When an O atom (neighbours Ga at 1.85 Å (which has 5 O), Ga at 1.86 Å (4 O), Zn at 1.90 Å (4 O)) in amorphous In-Ga-Zn-O (In:Ga:Zn = 1:2:1) (defect-free, melt-quenched sample 4, broadened by 1 eV, energy scale aligned to the experimental peak of ZnO) is calculated with r2SCAN with half a core hole (remark: not checked against measurements; a learned potential made the glass), the O K-edge σ_abs at peak 1 of 3 is 1.25 Mb, the maximum cross-section σ_max of O K-edge absorption peak 2 of 3 is 1.02 Mb and the O K-edge NEXAFS cross section at the 3rd of 3 maxima is 0.91 Mb.